DFT results

[HSEsol] MnTe2S6 [C2/m, No. 12], nanosheet, 1-layer slab: net magnetization = 0.33 μ_B/atom
[DFT (PBEsol)] Mn6Ge2P [P-62m, No. 189], (10-10) surface, film thickness 16.4 Å: net magnetization = 1.22 μ_B/atom
[r2SCAN meta-GGA] Mn-Fe-Ni compound MnFe2Ni3 [Amm2, No. 38], (010) surface, film thickness 3.4 Å: net magnetization = 2.14 μ_B/atom
[r2SCAN meta-GGA] lanthanum iron silicide LaFeSi2 [Cmcm, No. 63], (001) surface, film thickness 10.0 Å: net magnetization = 0.50 μ_B/atom
[HSE06 hybrid DFT] iron cobalt boride FeCo2B [Pnma, No. 62]: net magnetization = 1.54 μ_B/atom
[HSE06 hybrid DFT] W-Co-Ni compound WCo2Ni [I-4m2, No. 119], (100) surface, film thickness 7.1 Å: net magnetization = 0.83 μ_B/atom
[HSE06 hybrid DFT] Ti3Cu2In3 [P-62m]: net magnetization = 0.12 μ_B/atom
[HSE06 hybrid DFT] strontium rhenium fluoride SrReF6 [Fm-3m, No. 225], (001) surface, film thickness 13.0 Å: net magnetization = 0.38 μ_B/atom
[DFT (PBEsol)] manganese aluminum silicide MnAlSi [Pnma, No. 62], (010) surface, film thickness 7.6 Å (remark: doubtful): net magnetization = 0.36 μ_B/atom
[PBEsol+SOC] NdZnAsO [P4/nmm, No. 129], (100) surface, film thickness 4.0 Å: net magnetization = 0.77 μ_B/atom
[r2SCAN+rVV10] Co-Pt-Ni compound Co3PtNi3 [P63/m, No. 176], (0001) surface, film thickness 10.2 Å: net magnetization = 1.22 μ_B/atom
[PBEsol+SOC] PuOsB4 [Cmmm] (remark: not the ground state): net magnetization = 0.64 μ_B/atom
[GAM] Co-Ag-Cu compound CoAg2Cu2 [I4/mmm, No. 139], (001) surface, film thickness 9.0 Å: net magnetization = 0.38 μ_B/atom
[r2SCAN meta-GGA] Ni-Cu compound NiCu, (001) slab, ca. 12 Å thick, outermost copper exchanged for manganese: net magnetization = 0.81 μ_B/atom
[AM05] Fe-Co-Ni compound FeCo4Ni8 [C2/m, No. 12], (100) surface, film thickness 3.9 Å: net magnetization = 1.23 μ_B/atom
[r2SCAN meta-GGA] Sc2Mn2CSi2 [I4/mmm, No. 139], (100) surface, film thickness 3.8 Å: net magnetization = 1.13 μ_B/atom
[DFT (PBEsol)] Mn-Pt-Ni compound MnPt6Ni5 [P2/m, No. 10], (001) surface, film thickness 6.5 Å: net magnetization = 0.73 μ_B/atom
[HSEsol] tungsten titanium oxide WTi2O6 [P-31m, No. 162], (10-10) surface, film thickness 8.6 Å: net magnetization = 0.22 μ_B/atom
[DFT (PBEsol)] Dy-Cd compound DyCd2 [P6/mmm, No. 191], (11-20) surface, film thickness 9.9 Å: net magnetization = 1.59 μ_B/atom
[r2SCAN+SOC] dittmarite-type KH2MnPO5, (100) surface, film thickness 8.5 Å (remark: not the ground state): net magnetization = 0.50 μ_B/atom
[DFT (PBEsol)] ordered Ni3In0.5Ga0.5 [P4/mmm, No. 123]: net magnetization = 0.17 μ_B/atom
[DFT (PBEsol)] CaMn2NP, (100) slab, ~7 Å thick, indexed on the ordered crystal's axes, outermost Mn replaced by Ni: net magnetization = 0.18 μ_B/atom
[r2SCAN meta-GGA] Co-Ni-Cu compound CoNi2Cu [I4/mmm, No. 139], (100) surface, film thickness 5.2 Å: net magnetization = 0.81 μ_B/atom
[r2SCAN meta-GGA] Co-Ni compound Co2Ni3 [I4/mmm, No. 139], (110) surface, film thickness 6.9 Å: net magnetization = 1.21 μ_B/atom